Computed values

C on O's site next to interstitial H in HfO2 in Pca21 (charge 0, spin 1/2, on the O site with 3 Hf at a mean 2.10 Å, about C1 symmetry, nucleus: O with 4 Hf at 2.14 to 2.28 Å and 1 H at 2.34 Å, 2.73 Å from the atom with the most spin) was studied in r²SCAN on HSE06 geometries (remark: this charge is never the stable one; the electron may be partly the host's own; in a test radical the isotropic part was over 25% off the all-electron value), where its isotropic hyperfine parameter a for ¹⁷O equals -9.31 MHz and its axial component of the ¹⁷O hyperfine tensor, (A∥ − A_iso)/2 equals -3.59 MHz.

Within rev-vdW-DF2, CH2NH(ads) → CH2N(ads) + H(ads) on RuAl(110) with mixed Al/Ru termination (remark: this method missed its lab check) is found to have a barrier height from the adsorbed reactant to the transition state of 0.62 eV and an ETS − E(gas-phase reactant) of -1.31 eV.

An O atom (bonded to 1 In, 1 Ga and 1 Zn; 2.82 Å from the defect) at interstitial H (charge -1; as H on metal; nearest metals Zn at 1.7 Å, In at 1.8 Å, Ga at 2.8 Å, Ga at 2.9 Å and Ga at 3.4 Å) in amorphous In-Ga-Zn oxide (In:Ga:Zn = 1:4:1) was studied in HSE06 on r²SCAN geometries (remark: such values missed their lab check; a learned potential made the glass; usually not the lowest form at this charge), where its nuclear quadrupole coupling constant C_Q of ¹⁷O equals 3.77 MHz.

monolayer SnGeS2 in the SnS structure, Ge and S on top, Sn and S at the bottom (structural relaxation initialized in a polar state) was studied in r2SCAN meta-GGA (remark: not checked against measurements), where its Z_eff per metal atom over its polar displacement equals 4.0 e.

Within PBEsol on HSE06 geometries, Sr on Ga's site in beta-Ga2O3 in C2/m (charge 0, spin 1/2, on the Ga site with 6 O at a mean 2.00 Å, about C1 symmetry, nucleus: O with 3 Ga at 1.86 to 2.05 Å, 2.38 Å from the atom with the most spin) (remark: a lower, rearranged state exists) is found to have an isotropic hyperfine parameter a for ¹⁷O of -44.5 MHz, an axial component of the ¹⁷O hyperfine tensor, (A∥ − A_iso)/2 of -48.7 MHz, an electric quadrupole interaction constant eQV_zz/h of O-17 of 2.75 MHz and a net spin within the atom's Voronoi cell of 0.313 electrons.

Within r2SCAN meta-GGA, Na diffusion by exchange with a vacancy in rhodium aluminide (RhAl) in Pm-3m (substituting for Rh, as a complex with a vacant Rh site) (remark: this method missed its lab check; an upper bound) is found to have an Ea for diffusion at constant cv of 3.43 eV.

Within rev-vdW-DF2 on r²SCAN+rVV10 geometries, single S atom on free-standing 1L h-BN with a four-atom vacancy of one N plus its three first neighbours (at the deepest site) (remark: bonds of the sheet break open) is found to have a total magnetic moment of 4 μB.

the gas-phase ligand transfer SiH2I2 + Si(CH3)3N(CH3)2 → SiHI2N(CH3)2 + SiH(CH3)3 was studied in ωB97X-D3(BJ), where its length of the new silicon–nitrogen bond in the first reaction product equals 1.70 Å, its Mayer bond order between the newly bonded Si and N atoms in the first product equals 1.25, its charge on Si in the first product from Hirshfeld population analysis equals 0.29 e, its length of the newly formed Si–H bond in the second product equals 1.49 Å, its Mayer bond index for the Si-H bond formed in the second product equals 0.94 and its q(Si) (Hirshfeld, second product) equals 0.36 e.

Within HSE06 hybrid DFT, a C vacancy near the interface of nitrided SiO2 on the polar faces of 4H-SiC (5.8 Å into the 4H-SiC from interface 2, the C face, (000-1), of 4H-SiC against nitrided SiO2, at a site bonded to 4 Si) (remark: one site in one model; a metastable level; this method missed its lab check) is found to have a (0/-1) charge transition level above the VBM of 4H-SiC of 2.82 eV, a 0/-1 ionization level below the CBM of 4H-SiC of 0.31 eV, a Fermi level above the amorphous SiO2 VBM at which charge states 0 and -1 have equal formation energy of 5.16 eV, a depth of the (0/-1) defect level below the conduction band edge of amorphous SiO2 of 2.31 eV, a (-1/-2) charge transition level above the VBM of 4H-SiC of 2.75 eV and a -1/-2 ionization level below the CBM of 4H-SiC of 0.38 eV.

Within r2SCAN meta-GGA, an In atom (bonded to 6 O; 3.69 Å from the defect) at interstitial H (charge -1; as H on metal; nearest metals Zn at 1.7 Å, In at 1.9 Å, Zn at 2.8 Å, Zn at 3.0 Å and Zn at 3.4 Å) in amorphous In-Zn oxide (In:Zn = 2:1) (remark: not checked against measurements; a learned potential made the glass; usually not the lowest form at this charge; includes a lasting rearrangement of the glass; without the cell's charged background, about 0.2 eV higher per unit of positive charge; with the core hole its sign may differ) is found to have an initial-state In 1s core-level shift (CLS) from the mean In binding energy in the defect-free film of -0.42 eV and a change in the atom's initial-state In 1s binding energy on introducing the defect of -0.02 eV.

Within rev-vdW-DF2 with HSE06 band edges, interstitial W in Al7BN8 in Cm (an ordered alloy, with the pure elements as reservoirs) (remark: a lower state may be missing; not checked against measurements) is found to have a ΔHf (EF = E_VBM + Eg/2) of 5.14 eV and an equilibrium charge state for a mid-gap Fermi level of 0.00 e.

Within HSE06 on r²SCAN geometries, an O atom (bonded to 1 In and 2 Ga; 2.66 Å from the defect) at an O vacancy holding one H (charge +1; as H on metal; the missing O was bonded to 3 Ga; nearest metals Ga at 1.9 Å, Ga at 2.2 Å, Ga at 2.5 Å, Ga at 3.4 Å and Ga at 3.4 Å) in indium gallium oxide (amorphous, 1 In per 5 Ga) (remark: such values missed their lab check; a learned potential made the glass; includes a lasting rearrangement of the glass) is found to have a nuclear quadrupole coupling constant C_Q of ¹⁷O of 5.45 MHz.